Computed values

[r2SCAN+rVV10] S vacancy (V_S) in an unsupported 2H-MoS₂ monolayer (remark: not checked against measurements): neutral-defect formation energy with μ_S from α-S = 2.96 eV, neutral defect formation energy (Mo-rich) = 1.57 eV, neutral defect formation energy (S-rich) = 2.96 eV
[rev-vdW-DF2] Sn adatom on free-standing monolayer 2H-WSe₂ (remark: not checked against measurements): neutral-defect formation energy with μ_Sn from α-Sn = 2.31 eV